## polar orthorhombic ZrO2 (space group Pca2_1) with 12.5% of the cations replaced by Sc and 12.5% by Nb, stress-free, one quasi-random Zr24Sc4Nb4O64 cell, uniform polarization reversal with oxygen crossing the cation planes, through Pbcm
HSE06 on r2SCAN+rVV10 geometries results
remark: not checked against measurements
energy barrier to polarisation reversal, ΔE_b: 149.2 meV per formula unit

## a 5-atom Zn cluster on bare α-Al2O3(0001), unreacted with the surface
PBEsol results
remark: the same calculation in r2SCAN+rVV10 missed its lab check; the flat form isn't level
energy of the heaped or upright form less the flat-lying form: 0.11 eV

## the gas-phase reaction HfCl4 + SiH3OH → Hf(OSiH3)Cl3 + HCl, second reactant: a molecular model of a lone silanol, in its smallest model; surface modeled: silica
PBE0-D3(BJ)//ωB97X-D3(BJ) results
remark: not checked against measurements
ΔH_rxn at 298 K: -10.6 kJ/mol

## wurtzite GaN (space group No. 186), arsenic at the nitrogen position (As_N), charge +1, spin 1/2, about C1 symmetry, nucleus: Ga with 4 N at 1.96 to 1.97 Å, 3.27 Å from the atom with the most spin
HSE06 results
integrated spin magnetization in the atom's Voronoi volume: -0.001 electrons
integrated s spin density inside the atomic PAW sphere: -0.001 electrons
l = 1 component of the spin population in the atom's PAW sphere: 0.001 electrons
integrated d spin density inside the atomic PAW sphere: 0.001 electrons

## Si(100)-(2×1), with one H on each dimer atom, after adsorbing 0.8 HF per nm², reaction HF(g) → HF(surface, split or whole), 1.18 nm² cell
rev-vdW-DF2//r2SCAN+rVV10 results
remark: r2SCAN+rVV10 missed its lab check on metals; a rebuilt layer, which a real surface needn't reach
ΔE_r averaged over coverage from 0 to this value: -1.15 eV

## self-trapped hole center in the peroxide configuration (q = +2) in amorphous In-Ga-Zn oxide (1:4:1 cation ratio), on atoms within a few Å of an O site at the top of the valence band, originally bonded to Ga at 1.86 Å, Zn at 2.01 Å, Zn at 2.03 Å, Zn at 2.19 Å
HISS results
remark: a learned potential made the glass; not checked against measurements, and a related check on crystals missed; one site in one model
(2+/0) level's depth below the conduction band minimum: 2.50 eV
(2+/0) level relative to the valence band maximum: 1.44 eV

## monoclinic HfO2, aluminum–silicon complex (Al_Hf–Si_Hf), charge -1, C1 symmetry, local vibrational mode: the 2nd highest of 3
PBEsol at r2SCAN's lattice results
remark: its lab check passed, but had no case like this
harmonic vibrational frequency: 844 cm^-1

## the reaction Al(CH3CH(CH3)O)(CH3)2* → Al(CH3)2* + CH3CH(CH3)O* on Al-terminated Al3Ti(110)
harmonic transition-state theory on r2SCAN+rVV10//rev-vdW-DF2 results
remark: the same calculation in rev-vdW-DF2 missed its lab check on barriers; only an estimate, as no saddle converged; a reactant or product has no intact minimum
log10 of the reverse rate coefficient in s⁻¹ per surface site at 300 °C, for unit coverages of the reacting species: 10.3

## a free-standing (110) film of 2 cation layers cut from tetragonal (P42/nmc) Hf0.5Zr0.5O2, indexed on a 3.6 × 3.6 × 5.2 Å cell, Hf and Zr in alternate planes, with 2 × (O replaced by 2 F) on each face per 26 Å² cell
LDA on r2SCAN+rVV10 geometries results
remark: not checked against measurements
bulk energy difference ΔE, parent phase minus monoclinic (P21/c) phase: 84.7 meV per cation

## Mo (space group Im-3m), Ti-N pair (Ti on Mo's site and interstitial N), 108-site supercell
r2SCAN results
remark: not checked against measurements; the interaction reaches far, so further shells and periodic images may matter; only an order of magnitude, with no vibrational entropy
log₁₀ K_eq for the pairing reaction X + Y ⇌ XY at 100 °C (dilute limit, concentrations normalized per host atom): 8.5
log₁₀ K_eq for the pairing reaction X + Y ⇌ XY at 400 °C (dilute limit, concentrations normalized per host atom): 4.9

## reaction Ru(C6H6)(chd)* → Ru(cyclo[CCHCHCHCHCH])(chd)* + H* on Ru(0001) precovered with 1.3 chd per nm², 1.59 nm² cell, chd: 1,3-cyclohexadiene
rev-vdW-DF2 results
remark: this method missed its lab check on clean surfaces' barriers; the search may have missed a lower arrangement of the layer
E_TS − E_IS, with the adsorbed reactant as initial state: 0.62 eV
E_TS(covered) − E_TS(clean), both relative to the gas phase: 0.46 eV

## CuAl2 intermetallic (space group No. 140), Al on Cu's site paired with interstitial Cu, lowest such form found
PBEsol + dilute-defect thermodynamics results
remark: not checked against measurements
apparent activation energy of defect formation at 300 °C in the perfectly stoichiometric compound: 1.55 eV
effective formation energy at 300 °C with 0.2 at.% excess Al: 1.32 eV
effective formation energy at 300 °C with 0.2 at.% excess Cu: 1.78 eV